| Formula | Space group | Case | Theory | Remark | Surface energy γ [J m-2] | experiment |
|---|---|---|---|---|---|---|
| Co6 Pd1 | C2/m, no. 12 | (100) face, thickness t = 7.8 Å | MEAM (force field) | - | 2.33 | - |
| Ga1 In3 N4 | R3m, no. 160 | (11-20) face, thickness t = 3.4 Å | PET-OMAD-S (machine-learned potential) | - | 1.18 | - |
| titanium dioxide | P3$_2$21, no. 154 | (10-11) face, thickness t = 7.8 Å | Buckingham (force field) | - | 0.36 | TiO2 (rutile, P42/mnm): mean surface energy 2.2 J/m² (surface enthalpy) |
| rock-salt magnesium sulfide | - | (001) face, thickness t = 10.4 Å | PBEsol | doubtful: it includes the strain energy of another functional's geometry | 0.51 | - |
| ε-dititanium nitride | P4$_2$/mnm, no. 136 | (001) face, thickness t = 4.5 Å | PBE | doubtful: it includes the strain energy of another functional's geometry | 2.66 | - |
| nickeline (nickel arsenide) | - | (11-20) face, thickness t = 7.3 Å | revPBE+SOC | doubtful: it includes the strain energy of another functional's geometry | 0.75 | - |
| Al3 Ir1 Rh2 | C2/m, no. 12 | (001) face, thickness t = 12.6 Å | PET-OMat-S (machine-learned potential) | - | 1.70 | - |
| wurtzite ZnSe | P63mc | (10-10) surface, 3.5 Å film | LDA | doubtful: it includes the strain energy of another functional's geometry | 0.40 | ZnSe (F-43m): surface energy 0.6 J/m² ((110) face, fracture energy, fracture experiments) |